Calculated properties

crystal, system, functional, remark, result
Sb_2 on bare Si(100)-p(2×2) with tilted (buckled) dimers, "lowest total energy among the structures sampled, no cluster-surface reaction", GGA-PBEsol, the same calculation in r2SCAN+rVV10 missed its lab check; the intact adatom is only metastable, binding energy per atom against isolated adatoms (positive if bound) 0.67 eV; energy to detach one atom as an isolated adatom 1.34 eV
a 5-atom In cluster on monolayer 1T-PtSe2, "lowest form found, unreacted with the surface", GGA-PBEsol, the same calculation in r2SCAN+rVV10 missed its lab check, binding energy per atom against isolated adatoms (positive if bound) 0.18 eV; energy to detach one atom as an isolated adatom 0.27 eV; binding energy per atom against free atoms (positive if bound) 2.07 eV; energy to split into adsorbed clusters of 3 and 2 atoms 0.57 eV
Zn ad-cluster of 6 atoms on Ag(111), "lowest total energy among the structures sampled, no cluster-surface reaction", RPBE, the same calculation in r2SCAN+rVV10 missed its lab check, binding energy per atom against isolated adatoms (positive if bound) 0.20 eV; energy to detach one atom as an isolated adatom 0.37 eV; energy per atom relative to the bulk metal 0.19 eV; binding energy per atom against free atoms (positive if bound) 0.55 eV; energy to split into adsorbed clusters of 4 and 2 atoms 0.63 eV; energy to split into adsorbed clusters of 3 and 3 atoms 0.45 eV
Fe_3 cluster on the clean NiAl(110) surface, "lowest total energy among the structures sampled, no cluster-surface reaction", r²SCAN+rVV10, this method missed its lab check, binding energy per atom against isolated adatoms (positive if bound) 0.18 eV; energy to detach one atom as an isolated adatom 0.44 eV; energy per atom relative to the bulk metal 1.15 eV; binding energy per atom against free atoms (positive if bound) 3.73 eV
"a 2-atom Ru cluster on Mo(110), with half a layer of O in threefold hollows (2×1)", "lowest form found, including any reaction with the surface", r²SCAN+rVV10, "this method missed its lab check; may include a change of the surface itself; it reacts with the surface, and a lower structure may well be missing", binding energy per atom against isolated adatoms (positive if bound) 0.25 eV
Sb ad-cluster of 2 atoms on Al(111), "lowest total energy among the structures sampled, no cluster-surface reaction", GGA-PBEsol, the same calculation in r2SCAN+rVV10 missed its lab check, binding energy per atom against isolated adatoms (positive if bound) -0.13 eV; energy to detach one atom as an isolated adatom -0.25 eV; binding energy per atom against free atoms (positive if bound) 3.44 eV
Ag ad-cluster of 5 atoms on Rh(111), "lowest total energy among the structures sampled, no cluster-surface reaction", GGA-PBEsol, the same calculation in r2SCAN+rVV10 missed its lab check, binding energy per atom against isolated adatoms (positive if bound) 0.25 eV; energy to detach one atom as an isolated adatom 0.39 eV; energy per atom relative to the bulk metal 0.05 eV; binding energy per atom against free atoms (positive if bound) 3.04 eV; energy to split into adsorbed clusters of 3 and 2 atoms 0.54 eV
cluster of 4 Ni atoms on the clean rutile TiO2(110) surface, "lowest total energy among the structures sampled, no cluster-surface reaction", GGA-PBEsol, the same calculation in r2SCAN+rVV10 missed its lab check; depends on the slab's thickness, binding energy per atom against isolated adatoms (positive if bound) 0.52 eV; energy to detach one atom as an isolated adatom 1.07 eV; energy per atom relative to the bulk metal 1.76 eV; binding energy per atom against free atoms (positive if bound) 3.70 eV; energy to split into adsorbed clusters of 2 and 2 atoms 1.45 eV